Computed values

With LAK on r²SCAN geometries, we obtain for an O atom (bonded to 4 Zn; 2.96 Å from the defect) at interstitial H (charge -1; as H on metal; nearest metals Zn at 1.6 Å, Zn at 1.8 Å, Zn at 2.2 Å, Zn at 3.3 Å and Zn at 3.3 Å) in amorphous In-Zn-O with In:Zn = 1:5 (remark: such values missed their lab check; a learned potential made the glass; usually not the lowest form at this charge; includes a lasting rearrangement of the glass) a ¹⁷O QCC (C_Q) of -3.58 MHz.

With r2SCAN, we obtain for an O atom (bonded to 3 In and 1 Ga at 2.07 to 2.13 Å) in a-InGaZnO (In:Ga:Zn = 2:3:1) (melt-quench model no. 6, without defects) (remark: such values missed their lab check; a learned potential made the glass) a ¹⁷O QCC (C_Q) of -2.39 MHz and a η_Q of 0.81.